Q: What does r²SCAN+rVV10 give for hexagonal Hf(0001) deposited on monoclinic ZrSe3(001)?
A: The shortest distance across is 2.53 Å and the interface dipole is -0.08 eV.

Q: What does r²SCAN+rVV10 give for a bilayer with SnS2 on top of BiI3?
A: The binding energy is 10.11 meV/Å², the spacing is 3.607 Å and the interface dipole is 0.032 eV.

Task: estimate the r²SCAN+rVV10 with HSE06 band edges result for the 1:2 ordered perovskite Ba3MgNb2O9(0001)/orthorhombic ScAlN2(100) [wurtzite (11-20)] heterojunction.
Answer: valence offset (film less substrate) -1.11 eV and conduction offset (film less substrate) -1.06 eV

Task: estimate the r²SCAN result for the interface between NbIr and SiGe(001).
Answer: interface energy 0.34 J/m²